Simulation summary

Within r2SCAN on r2SCAN+rVV10 geometries, a C atom (in C4H9O; bonded to O and 3 C) of the adsorbed product of the step OH* + tBuOH → OtBu* + H2O on (001)-oriented anatase TiO2 after surface hydroxylation (4.7 × 10¹⁴ terminal OH groups/cm²) (coverage 0.78 × 10¹⁴ cm⁻²) (remark: the real surface's full reconstruction is left out; the product may have lower forms) is found to have an atoms-in-molecules (AIM) charge on C in the ground state of 0.47 e, a Bader charge on C in the core-hole state, including the charge of the hole of -0.57 e and an extra electrons in the adsorbate's Bader volumes with the core hole relative to the ground state (overestimate of charge transfer) of 0.21.

Hg on the Ga site in GaN (charge 0, spin 1/2, about Cs symmetry, nucleus: Ga with 4 N at 1.92 to 1.95 Å, 4.79 Å from the atom with the most spin, mean of 2 alike) was studied in HSE06 (remark: the isotropic part lacks core polarization), where its ⁶⁹Ga principal hyperfine coupling constant (smallest in magnitude) equals -8.35 MHz, its ⁶⁹Ga principal hyperfine coupling constant (second largest in magnitude) equals -10.3 MHz and its ⁶⁹Ga A-tensor eigenvalue of largest magnitude equals -10.9 MHz.

A Sc–H defect pair (Sc(Al)–H(i)) in AlN (spin state with total moment 0 μB for defect charge +1 and 1 μB for defect charge 0, metastable form of the defect at charge 0) was studied in r²SCAN (remark: one charge is never the lowest (negative U)), where its mass-weighted lattice relaxation ΔQ between the +1 and 0 charge states equals 1.74 amu^½ Å and its maximum displacement of any atom between the q = +1 and q = 0 geometries equals 0.19 Å.

Within r2SCAN on HSE06 geometries, Pt on the Ga site in GaAs (charge -2, spin 1/2, about Cs symmetry, nucleus: As with 1 Pt at 2.42 Å and 3 Ga at 2.43 to 2.44 Å, 2.42 Å from the atom with the most spin) is found to have a N↑ − N↓ in the atom's Voronoi cell of 0.170 electrons.

A C–F defect pair (C(O)–F(O)) in low quartz (SiO2) (spin state with total moment 1 μB for defect charge +2 and 0 μB for defect charge +1, metastable form of the defect at charge +1) was studied in DD-r2SCAN (remark: one charge is never the lowest (negative U); a lower electronic state was found; the pair isn't bound at some charges), where its (2+/+) defect level above the top of the valence band equals 4.35 eV and its (2+/+) defect level below the bottom of the conduction band equals 6.23 eV.

the elementary step N2O* → NO* + N* on O-covered Mo(110) with 10.7 preadsorbed O atoms per nm² (A = 1.12 nm²) was studied in r2SCAN+rVV10//rev-vdW-DF2 (remark: the same calculation in rev-vdW-DF2 missed its lab check on clean surfaces' barriers; the layer has a lower arrangement that the search missed; the barrier may be far too high, as the path may not begin at the reactant's lowest pose; the layer rearranges into a higher form than its reference, and a lower one may exist; the barrier may be far too high, as the top wasn't joined to the reactant; no saddle, as the path falls straight to the products), where its apparent activation energy along the proposed path, relative to the reactant in the gas phase equals -1.11 eV.

an antiparallel bilayer in AbC BaC stacking made of CdI2-type ZnCl2 lying on HfS2 (stacking notation starts at the bottom, capitals mark anions, common in-plane lattice imposed on the layers) was studied in r2SCAN+rVV10 (remark: not checked against measurements), where its energy of the valence band top at the Gamma point measured from the vacuum level above equals -6.582 eV, its wavefunction weight on layer 1 from the bottom at the valence band edge E_v equals 100 %, its wavefunction weight on layer 2 from the bottom at the valence band edge E_v equals 0.00 %, its CB edge position (M point) vs. top vacuum level equals -5.114 eV, its share of the CBM partial charge density in layer 1 from the bottom equals 100 % and its share of the CBM partial charge density in layer 2 from the bottom equals 0.00 %.

An O atom (neighbours Ga at 1.89 Å (which has 5 O), In at 2.15 Å (5 O), In at 2.16 Å (6 O); 2.78 Å from the defect) at interstitial H (charge -1; as H on metal; nearest metals Zn at 1.9 Å, In at 1.9 Å, Zn at 2.1 Å, Zn at 2.2 Å and In at 3.4 Å) in a-In–Ga–Zn–O with cation ratio In:Ga:Zn = 2:1:3 was studied in HSE06 on r2SCAN geometries (remark: such values missed their lab check; a learned potential made the glass; usually not the lowest form at this charge; includes a lasting rearrangement of the glass), where its ¹⁷O NMR quadrupolar coupling parameter C_Q equals -3.78 MHz and its EFG asymmetry parameter η equals 0.42.